DFT results

With r2SCAN+rVV10, we obtain for hexagonal RbYTe2 (P6_3/mmc, no. 194) a rms displacement along one axis at 298 K (Rb) of 0.138 Å, a rms displacement along one axis at 298 K (Y) of 0.103 Å and a rms displacement along one axis at 298 K (Te) of 0.104 Å. With r2SCAN+rVV10, we obtain for hexagonal CsMgCl3 (P6_3/mmc, no. 194) a rms displacement at 298 K (Cs, c) of 0.196 Å, a rms displacement at 298 K (Cs, perpendicular to c) of 0.148 Å, a rms displacement at 298 K (Mg, c) of 0.117 Å, a rms displacement at 298 K (Mg, perpendicular to c) of 0.136 Å, a rms displacement at 298 K (Cl, c) of 0.140 Å and a rms displacement at 298 K (Cl, perpendicular to c) of 0.139 Å. Calculations on monoclinic Cu2NiGeO4 (P2/m, no. 10) (calculated at 300 K) with r2SCAN+U yield a frequency below which heat is carried (50%) of 57 cm-1 and a frequency below which heat is carried (90%) of 205 cm-1. With r2SCAN, we obtain for orthorhombic CaPd5Si2 (Immm, no. 71) an electron phonon coupling lambda of 0.33, a three lowest branches share of lambda of 37 %, a superconducting temperature of 0.00 K, a superconducting temperature anisotropic of 0.00 K, a Sommerfeld coefficient with phonon enhancement of 9.0 mJ/(K² mol of formula units) and a states of both spins at Fermi level of 0.36 per eV per atom. With r2SCAN, we obtain for monoclinic RbC4O2N2H3S (C2/m, no. 12) a static dielectric constant of 5.5. Calculations on electrons in monoclinic Y3SbO3 (C2/m, no. 12) with HSE06 + spin-orbit coupling yield a Seebeck coefficient at 600 K (doping 1e+18 per cm³) of -732 μV/K, a Seebeck coefficient at 600 K (doping 1e+19 per cm³) of -557 μV/K, a Seebeck coefficient at 600 K (doping 1e+20 per cm³) of -358 μV/K and a Seebeck coefficient at 600 K (doping 1e+21 per cm³) of -154 μV/K. Calculations on monoclinic MgGe(PO4)2 (C2/m, no. 12) with r2SCAN yield a vibrational free energy (50 K) of 97 meV/atom, a vibrational free energy (100 K) of 96 meV/atom, a vibrational free energy (200 K) of 91 meV/atom, a vibrational free energy (298 K) of 80 meV/atom, a vibrational free energy (600 K) of 17 meV/atom and a vibrational free energy (1000 K) of -119 meV/atom. Calculations on tetragonal CuCd2InS4 (I-42m, no. 121) with HSE06 + spin-orbit coupling yield a undoped Seebeck coefficient with scattering by density of states (900 K) of -791 μV/K. Calculations on c-BAs with r2SCAN yield a Frohlich coupling (hole) of 0.0044 and a Frohlich coupling (electron) of 0.0044. With r2SCAN+rVV10, we obtain for orthorhombic PbO (Pnma, no. 62) a mean phonon frequency (Pb) of 87 cm-1 and a mean phonon frequency (O) of 324 cm-1. With r2SCAN + spin-orbit coupling, we obtain for holes in monoclinic CsAuSe3 (C2/c, no. 15) (remark: The undoped crystal's own electrons and holes change the coefficient by 10 μV/K or more up to 10¹⁸ per cm³ at 900 K, and the second set's often at heavier doping and lower temperature too. Those values hang on the gap, and on giving electrons and holes the same relaxation time. r2SCAN usually makes a gap too narrow. HSE06 gives these bands a gap of 1.71 eV) a Seebeck coefficient at 300 K (doping 1e+18 per cm³) of 514 μV/K, a Seebeck coefficient at 300 K (doping 1e+19 per cm³) of 318 μV/K, a Seebeck coefficient at 300 K (doping 1e+20 per cm³) of 145 μV/K and a Seebeck coefficient at 300 K (doping 1e+21 per cm³) of 63 μV/K. Calculations on orthorhombic KNaGeO3 (Pna2_1, no. 33) with r2SCAN (remark: signs depend on the cell's orientation) yield a piezoelectric stress coefficient (e15) of -0.29 C/m², a piezoelectric stress coefficient (e24) of 0.09 C/m², a piezoelectric stress coefficient (e31) of -0.24 C/m², a piezoelectric stress coefficient (e32) of 0.31 C/m² and a piezoelectric stress coefficient (e33) of -1.04 C/m². With r2SCAN+rVV10, we obtain for NdTe2 (P4/nmm) a formation energy of -1.49 eV per atom. Calculations on CaYBiSe4 (P2/m) (at 300 K) with r2SCAN+rVV10 yield a frequency below which heat is carried (50%) of 44 cm-1 and a frequency below which heat is carried (90%) of 144 cm-1. Calculations on rhombohedral Sr3TbRhO6 (R-3c, no. 167) with r2SCAN yield an electronic permittivity of 4.46, an ionic permittivity of 9.02, a refractive index of 2.11, a birefringence of 0.195, a reflectance below the gap of 0.128 and an electronic polarisability of 20.1 Å³ per formula unit. With r2SCAN, we obtain for cubic Ba2ScIrO6 (Fm-3m, no. 225) a mean phonon frequency of 299 cm-1, a Debye temperature of the mean phonon frequency of 574 K, a widest phonon gap of 139 cm-1, a zero point energy of 55.7 meV/atom and an isochoric specific heat at 298 K of 0.337 J/(g K).